DFT results

formula & symmetry & system & theory & workfunction [eV] \\
\hline
MnGeTe3 & R-3 & two-dimensional structure, layer count 1 & mBEEF & 5.2 \\
Nb2O3 & C2/c & (001) surface, 9.2 Å film & PBEsol & 3.9 \\
CaLaSi2(001) & Cmcm & 16.4 Å thick film & r2SCAN+D3(BJ) & 3.7 \\
Nb5GaSn2 & C2/c & (100) surface, 10.6 Å film & BEEF-vdW & 4.5 \\